Computed values

HSE predicts that Tl2SnF4 (P21/m) has a computed band gap Eg of 3.17 eV.
GW (G₀W₀@r2SCAN) gives ordered ZnTe0.75Se0.25 (No. 215) a computed smallest valence-to-conduction band separation at the same k-point of 2.38 eV, a spectral weight of the quasiparticle peak at the VBM of 0.78, a QP renormalization factor Z_CBM of 0.80, a computed Eg^SOC of 2.14 eV and a computed smallest direct gap including spin–orbit coupling (SOC) of 2.14 eV.
r²SCAN gives Co4MgScB4 (No. 123) a volume per atom of 9.9 A^3/atom.
r²SCAN predicts that Ca2LaAg3 (P4/mmm) has a formation energy from the elements of -0.28 eV/atom.
r2SCAN+rVV10 predicts that ScTa2S6 (C2/m) has a density of states at the Fermi level of 0.36 per eV per atom.
r2SCAN+rVV10 predicts that ordered GaSe0.5S0.5 (No. 164) has a formation energy from the elements of -0.71 eV/atom.
r2SCAN+U gives K3PuP2O8 (No. 11) a computed band gap Eg of 1.83 eV.
r2SCAN+rVV10 gives BiGe2Te4 (Cmcm) an EFG tensor eigenvalue Vzz for Bi of 11.0 ×10²¹ V/m², an EFG asymmetry parameter η at the Bi site of 0.07, a modulus of the bismuth nuclear quadrupole coupling e²Qq/h of 112 MHz, a highest zero-field quadrupole resonance frequency of the Bi nuclei of 18.7 MHz, an EFG tensor eigenvalue Vzz for Ge of -3.28 ×10²¹ V/m² and an EFG asymmetry parameter η at the Ge site of 0.13.
r²SCAN predicts that La2Pd3CuSn4 (P-4m2) has a reflectance at 450 nm of 37 %, a reflectance at 550 nm of 50 %, a reflectance at 633 nm of 54 % and a reflectance at 650 nm of 54 %.
r2SCAN+rVV10 predicts that TlNa2CsI4 (No. 10) has a volume per atom of 40.2 A^3/atom.
r²SCAN gives Al8Fe4La (No. 139) a C11 of 254 GPa, a C12 of 32.0 GPa, a C13 of 34.6 GPa, a C33 of 257 GPa, a C44 of 61.4 GPa and a C66 of 69.3 GPa.
r²SCAN predicts that Ir3TiCa2Ge4 (No. 115) has a modulus of the titanium nuclear quadrupole coupling e²Qq/h of 18.1 MHz and a highest zero-field quadrupole resonance frequency of the Ti nuclei of 3.87 MHz.
r²SCAN predicts that AgYOTe (No. 129) has an in-plane (ab) hole effective mass of 0.36 m_0 and an effective mass of holes in the c direction of 1.9 m_0.
r2SCAN+rVV10 gives Ge2SiAs3 (No. 12) a C46 of 17.4 GPa.
r²SCAN predicts that BaMg2Ir (Cmcm) has a total DOS at the Fermi energy calculated with SOC of 0.58 per eV per atom.
HSE gives LaN (F-43m) a computed smallest valence-to-conduction band separation at the same k-point of 3.20 eV and a computed Eg^SOC of 2.09 eV.
r²SCAN gives Ni3Sc5 (No. 193) a product of resistivity and electron mean free path along the least favourable axis of 22.3 ×10⁻¹⁶ Ω m².
r²SCAN predicts that RhRu3Zr4 (No. 47) has a modulus of elasticity in shear of 68.6 GPa, a Young's modulus of 183 GPa, a Poisson's ratio (μ) of 0.34, a mass per unit volume of 9.20 g cm⁻³, a bulk modulus (K) of 187 GPa and an A^U of 0.11.
r2SCAN+rVV10 gives RhGdBr6 (No. 5) a net magnetization of 0.34 T.
r²SCAN predicts that Zr3Mg (No. 139) has a mean Bader charge on magnesium atoms of 1.42 e and a mean Bader charge on zirconium atoms of -0.47 e.
r²SCAN predicts that Cu2NiY (No. 160) has a density of states at the Fermi level of 0.50 per eV per atom.
r²SCAN gives Co2MgB2 (No. 70) a minimum Co–B interatomic distance of 1.91 Å and a minimum Mg–B interatomic distance of 2.61 Å.
r²SCAN predicts that HfTiZn2 (P4/mmm) has a minimum Hf–Zn interatomic distance of 2.84 Å and a minimum Ti–Zn interatomic distance of 2.84 Å.
r²SCAN gives MgTa2Rh3 (P4/mmm) a hyperbolic window width of 0.00 eV and an average interband ε₂ between 800 and 2500 nm of 40.